Calculated properties

derived from perturbation theory for the dielectric response (r²SCAN) gives trigonal Tl2PdAs2Se6 (No. 147) a highest principal index of refraction of 4.34 and an average transverse effective charge of palladium of 0.37 e.
r²SCAN+U predicts that triclinic LiMoF6 (No. 2) has a formation energy of -2.82 eV per atom.
r2SCAN gives hexagonal Ca7Mg6Si14 (No. 191) a theoretical bandgap energy of 0.00 eV.
anisotropic Eliashberg theory in PBEsol gives tetragonal Th2PoTe (No. 123) a superconducting transition temperature from anisotropic Eliashberg theory of 0.0 K.
r2SCAN predicts that hexagonal SrV2H6 (No. 191) has a volume per atom of 9.8 A^3/atom.
r2SCAN gives cubic Sc3HgC (No. 221) a formation energy of -0.67 eV per atom.
r2SCAN gives orthorhombic ZnSi2O5 (No. 67) a formation energy of -2.65 eV per atom.
r²SCAN+rVV10 predicts that monoclinic HfZrSe3S3 (No. 6) (remark: without LO-TO splitting) has a highest Γ-point phonon frequency of 411 cm^-1.
Experimentally, Cr2O3(H2O) (phase not stated) has a formation enthalpy of -360 kcal/mol (298 K). r²SCAN+U gives orthorhombic chromium oxyhydroxide (CrO(OH)) (No. 31) a formation energy of -1.92 eV per atom.
HSE06+D3 gives hexagonal InGaTe2 (No. 186) a formation energy of -0.36 eV per atom.
r2SCAN predicts that tetragonal rhodium vanadate (RhVO4) (No. 109) has a clamped-ion dielectric permittivity ε(∞) of 15.76.
r²SCAN+rVV10 predicts that rhombohedral K3Au3Sb2 (No. 166) has a volumetric mass density of 6.71 g/cm3, a decomposition energy (negative if stable) of -31 meV per atom and a cohesive energy E_c of 2.98 eV per atom.
strained cells' levels (r²SCAN, without spin-orbit coupling) predicts that orthorhombic ZnBe4S5 (No. 44) (temperature: 300, bands: hse06, carriers: holes, doping: 19) has a valence-band deformation potential of 3.3 eV.
r²SCAN+rVV10 gives orthorhombic BaZn2P2 (No. 62) a magnetization M of 0.00 μ_B/atom.
r2SCAN predicts that orthorhombic Na5PS4Cl2 (No. 38) has a clamped-ion dielectric permittivity ε(∞) of 3.04.
r2SCAN predicts that orthorhombic Cu3PSe3S (No. 31) has a volumetric mass density of 5.21 g/cm3, a decomposition energy (negative if stable) of -2 meV per atom and a cohesive energy E_c of 3.45 eV per atom.
r2SCAN predicts that trigonal HfBCl (No. 164) has a ρ(300 K) for 8 nm × 8 nm wire from r2SCAN of 36.4 micro-ohm cm.
r2SCAN predicts that Sr2YH7 (Immm) has an electron effective mass in the lightest direction of 0.49 m_e, a m*_e along the heaviest axis of 2.59 m_e, an electron effective mass for density of states calculations of 1.68 m_e, a CB to CB+1 separation ΔE at the CBM k-point of 2.24 eV, a minimum CB to CB+1 separation ΔE_min around the CBM of 1.90 eV and an effective hole mass m_h* along the direction of smallest mass of 0.28 m_e.
r2SCAN gives hexagonal MnMoN2 (No. 194) a volumetric mass density of 7.44 g/cm3, a decomposition energy (negative if stable) of -54 meV per atom and a cohesive energy E_c of 5.25 eV per atom.
r2SCAN predicts that K6ZrTi2O9 (Cm) has a magnetization M of 0.00 μ_B/atom.
r²SCAN, of the electrons alone, at long wavelengths predicts that Ruddlesden-Popper Ba2PbO4 (I4/mmm) has a refr. index of 2.152 and a birefringence magnitude of 0.025.
r²SCAN, from the Fermi surface predicts that hexagonal HfTaB4 (No. 191) has a mean plasma frequency of 7.47 eV.
PBEsol gives L21 HfMnRh2 a ρ_ph(300 K) along the most conductive axis of 9.50 micro-ohm cm, an average phonon-limited current spin polarization of 24 %, a magnitude of the mean phonon-limited current spin polarization of 24 % and a maximum current spin polarization in any direction (electron–phonon scattering only) of 24 %.
PBEsol gives KAcHf2O6 (Pmn21) a formation energy of -3.30 eV per atom.
r2SCAN predicts that trigonal PbZnTe2 (No. 156) has a formation energy of -0.47 eV per atom.
HSE06+D3 gives rhombohedral thallium(I) oxide (Tl2O) (No. 166) a magnetization M of 0.00 μ_B/atom.
r²SCAN+rVV10 predicts that orthorhombic Cs2PbS3 (No. 63) has a formation energy of -0.92 eV per atom.
r²SCAN+rVV10 gives tetragonal BaPb2F6 (No. 139) a magnetization M of 0.00 μ_B/atom.
r²SCAN+rVV10 gives tetragonal ThTiO4 (No. 88) a formation energy of -3.79 eV per atom.
r2SCAN predicts that α-sodium metavanadate has a clamped-ion dielectric permittivity ε(∞) of 3.17, a frequency of the lowest Γ-point optical mode of 61 cm^-1, a maximum phonon frequency ω_max at Γ (with NAC) of 1027 cm^-1 and a mean polar phonon frequency of 209 cm^-1.
PBEsol with the coupling to phonons gives cubic Na2CdPb (No. 216) a γ of 1.94 mJ/(mol K²).
r2SCAN predicts that monoclinic RbHgF3 (No. 11) has a formation energy of -2.09 eV per atom.